GaAs, Mo(i), neutral | r2SCAN meta-GGA | distance from Mo to Ga (the 4 nearest Ga) 2.56 Å | stretching force constant between Mo and Ga (the 4 nearest Ga) 5.0 eV/Å² | distance from Mo to As (the 6 nearest As) 2.87 Å | stretching force constant between Mo and As (the 6 nearest As) 2.6 eV/Å²